| crystal | case | theory | electron affinity (EA) [eV] |
|---|---|---|---|
| In3GaSe3S | sheet, +0.75% biaxial strain in its plane | PBEsol | 4.54 |